a-InGaO (In:Ga = 1:1), O atom (bonded to 2 In and 1 Ga at 1.89 to 2.16 Å), no defects, quench #5 by r2SCAN with semicore states (remark: such values missed their lab check; a learned potential made the glass) => NQCC C_Q for ¹⁷O 5.80 MHz
a-In–Ga–Zn–O with cation ratio In:Ga:Zn = 1:1:4, O atom (bonded to 4 Zn; 3.47 Å from the defect) at an O vacancy (charge 0; the missing O was bonded to 3 Zn; nearest metals Zn at 1.6 Å, Zn at 1.7 Å, Zn at 2.1 Å, Zn at 3.0 Å and Zn at 3.0 Å) by HSE06 on r2SCAN geometries (remark: such values missed their lab check; a learned potential made the glass) => NQCC C_Q for ¹⁷O 1.67 MHz
a-InZnO (In:Zn = 5:1), O atom (bonded to 4 In at 2.15 to 2.63 Å), no defects, quench #5 by r2SCAN with semicore states (remark: such values missed their lab check; a learned potential made the glass) => NQCC C_Q for ¹⁷O 3.51 MHz
a-In–Ga–Zn–O with cation ratio In:Ga:Zn = 3:2:1, O atom (bonded to 3 In and 2 Zn; 3.63 Å from the defect) at interstitial H (charge +1; as a hydroxyl; nearest metals Ga at 2.3 Å, Zn at 2.5 Å, Ga at 2.7 Å, In at 2.7 Å and Ga at 3.0 Å) by HSE06 on r2SCAN geometries (remark: such values missed their lab check; a learned potential made the glass) => NQCC C_Q for ¹⁷O 1.26 MHz
a-In–Ga–Zn–O with cation ratio In:Ga:Zn = 2:3:1, O atom (bonded to 2 Ga and 1 Zn at 1.82 to 2.09 Å), no defects, quench #5 by LAK on r2SCAN geometries (remark: such values missed their lab check; a learned potential made the glass) => NQCC C_Q for ¹⁷O 4.51 MHz
a-In–Ga–Zn–O with cation ratio In:Ga:Zn = 1:3:6, O atom (bonded to 1 In and 2 Ga; 3.42 Å from the defect) at an O vacancy (charge +2; the missing O was bonded to 1 In, 1 Ga and 2 Zn; nearest metals Ga at 2.2 Å, Zn at 2.2 Å, Zn at 2.3 Å, In at 2.5 Å and Zn at 2.9 Å) by r2SCAN (remark: such values missed their lab check; a learned potential made the glass) => NQCC C_Q for ¹⁷O 4.39 MHz, η$_Q$ 0.32
a-In–Ga–Zn–O with cation ratio In:Ga:Zn = 1:2:1, O atom (bonded to 2 In and 1 Ga; 3.01 Å from the defect) at an O vacancy holding one H (charge +1; as H on metal; the missing O was bonded to 2 In and 1 Ga; nearest metals Ga at 1.9 Å, In at 2.3 Å, In at 2.3 Å, Zn at 3.0 Å and In at 3.7 Å) by r2SCAN (remark: such values missed their lab check; a learned potential made the glass) => NQCC C_Q for ¹⁷O 6.43 MHz, η$_Q$ 0.37
a-GaZnO (Ga:Zn = 1:5), O atom (bonded to 1 Ga and 2 Zn; 2.85 Å from the defect) at an O vacancy holding two H (charge 0; as two H on metals; the missing O was bonded to 1 Ga and 3 Zn; nearest metals Ga at 1.6 Å, Zn at 2.1 Å, Zn at 2.2 Å, Zn at 3.0 Å and Zn at 3.5 Å) by HSE06 on r2SCAN geometries (remark: such values missed their lab check; a learned potential made the glass; includes a lasting rearrangement of the glass) => NQCC C_Q for ¹⁷O 4.85 MHz
amorphous Ga-Zn oxide (Ga:Zn = 2:1), O atom (bonded to 2 Ga and 2 Zn; 2.94 Å from the defect) at interstitial H (charge -1; as H on metal; nearest metals Zn at 1.7 Å, Ga at 1.7 Å, Ga at 2.8 Å, Ga at 3.0 Å and Ga at 3.4 Å) by HSE06 on r2SCAN geometries (remark: such values missed their lab check; a learned potential made the glass; usually not the lowest form at this charge) => NQCC C_Q for ¹⁷O 2.45 MHz
a-In–Ga–Zn–O with cation ratio In:Ga:Zn = 1:3:2, O atom (bonded to 2 In and 1 Ga; 3.02 Å from the defect) at an O vacancy (charge +2; the missing O was bonded to 1 In and 2 Ga; nearest metals In at 2.2 Å, Ga at 2.4 Å, Ga at 2.8 Å, Ga at 2.9 Å and Zn at 3.0 Å) by LAK on r2SCAN geometries (remark: such values missed their lab check; a learned potential made the glass) => NQCC C_Q for ¹⁷O 4.14 MHz
amorphous In-Zn oxide (In:Zn = 1:5), O atom (bonded to 1 In and 3 Zn; to 2 In and 2 Zn without the defect; 3.31 Å from the defect) at an O vacancy (charge 0; the missing O was bonded to 1 In and 3 Zn; nearest metals Zn at 1.7 Å, Zn at 1.9 Å, Zn at 2.0 Å, In at 2.6 Å and Zn at 3.1 Å) by r2SCAN (remark: such values missed their lab check; a learned potential made the glass; it may ionize in a larger cell) => NQCC C_Q for ¹⁷O 1.74 MHz, η$_Q$ 0.68
a-In–Ga–Zn–O with cation ratio In:Ga:Zn = 10:1:1, O atom (bonded to 2 In, 1 Ga and 1 Zn; 2.55 Å from the defect) at interstitial H (charge -1; as H on metal; nearest metals Zn at 1.9 Å, Ga at 2.0 Å, In at 2.1 Å, In at 3.1 Å and In at 3.1 Å) by r2SCAN (remark: such values missed their lab check; a learned potential made the glass; usually not the lowest form at this charge) => NQCC C_Q for ¹⁷O 3.55 MHz, η$_Q$ 0.29
a-InGaO (In:Ga = 1:5), O atom (neighbours Ga at 1.80 Å (which has 4 O), Ga at 1.82 Å (3 O); 2.64 Å from the defect) at an O vacancy (charge 0; the missing O was bonded to 1 In and 2 Ga; nearest metals Ga at 1.3 Å, Ga at 1.8 Å, In at 2.4 Å, Ga at 3.3 Å and Ga at 3.6 Å) by LAK on r2SCAN geometries (remark: such values missed their lab check; a learned potential made the glass; the sign means little, as η is near 1) => NQCC C_Q for ¹⁷O 3.83 MHz, η$_Q$ 0.90
amorphous Ga$_2$O$_3$, O atom (bonded to 3 Ga; 2.08 Å from the defect) at an O vacancy with one H 2.3 Å away (charge -1; as H on metal; the missing O was bonded to 3 Ga; the metals nearest to the vacant site are Ga at 1.0 Å, Ga at 1.7 Å, Ga at 3.0 Å, Ga at 3.5 Å and Ga at 3.6 Å) by r2SCAN (remark: such values missed their lab check; a learned potential made the glass; metals trap two of the electrons; includes a lasting rearrangement of the glass) => NQCC C_Q for ¹⁷O 5.91 MHz, η$_Q$ 0.21
a-InGaO (In:Ga = 1:2), O atom (bonded to 1 In and 2 Ga; 2.75 Å from the defect) at an O vacancy holding two H (charge +2; as one H on metal and a hydroxyl; the missing O was bonded to 2 Ga; nearest metals Ga at 1.8 Å, Ga at 2.0 Å, Ga at 2.7 Å, In at 3.3 Å and In at 3.5 Å) by HSE06 on r2SCAN geometries (remark: such values missed their lab check; a learned potential made the glass) => NQCC C_Q for ¹⁷O 5.57 MHz
amorphous In-Zn oxide (In:Zn = 2:1), O atom (of a hydroxyl; neighbours In at 2.18 Å (which has 5 O), In at 2.22 Å (4 O), In at 2.59 Å (6 O); H at 0.991 Å; 0.99 Å from the defect) at an O vacancy holding two H (charge +2; as one H on metal and a hydroxyl; the missing O was bonded to 4 In; nearest metals In at 1.9 Å, In at 2.4 Å, In at 2.5 Å, In at 2.9 Å and Zn at 3.5 Å) by LAK on r2SCAN geometries (remark: such values missed their lab check; a learned potential made the glass) => NQCC C_Q for ¹⁷O -4.44 MHz, η$_Q$ 0.72